α-In2Se3 homobilayer in the AbBcA BaCcB configuration with both tetrahedrally coordinated sides at the outer surfaces, anions in capital letters, lowest plane first, electric field D/ε0 applied along the stacking axis, positive bottom to top, atoms not allowed to move
functional: rev-vdW-DF2
remark: not checked against measurements
theoretical E_gap under a -2 V/nm applied field: 0.418 eV
theoretical E_gap under a -1 V/nm applied field: 0.465 eV
theoretical E_gap under a -0.4 V/nm applied field: 0.482 eV
theoretical E_gap under a 0 V/nm applied field: 0.488 eV
theoretical E_gap under a 0.4 V/nm applied field: 0.489 eV
theoretical E_gap under a 1 V/nm applied field: 0.480 eV

AbA BcB AbA polytype of 3-layer MoS2, anions in capital letters, lowest plane first, electric field D/ε0 applied along the stacking axis, positive bottom to top, atoms not allowed to move
functional: rev-vdW-DF2
remark: not checked against measurements
theoretical E_gap under a -2 V/nm applied field: 0.931 eV
theoretical E_gap under a -1 V/nm applied field: 1.041 eV
theoretical E_gap under a -0.4 V/nm applied field: 1.064 eV
theoretical E_gap under a 0 V/nm applied field: 1.069 eV
theoretical E_gap under a 0.4 V/nm applied field: 1.064 eV
theoretical E_gap under a 1 V/nm applied field: 1.041 eV

4-layer stack of H-MoTe2 in AbA BcB AbA BcB stacking, anions in capital letters, lowest plane first, electric field D/ε0 applied along the stacking axis, positive bottom to top, atoms not allowed to move
functional: HSE06 on r2SCAN+rVV10 geometries
remark: not checked against measurements
theoretical E_gap under a -2 V/nm applied field: 1.029 eV
theoretical E_gap under a 0 V/nm applied field: 1.368 eV
theoretical E_gap under a 2 V/nm applied field: 0.929 eV

AbA-CaC-AbA polytype of 3-layer WSe2, anions in capital letters, lowest plane first, electric field D/ε0 applied along the stacking axis, positive bottom to top, atoms not allowed to move
functional: HSE06 on r2SCAN+rVV10 geometries
remark: not checked against measurements
theoretical E_gap under a -2 V/nm applied field: 1.575 eV
theoretical E_gap under a 0 V/nm applied field: 1.774 eV
theoretical E_gap under a 2 V/nm applied field: 1.575 eV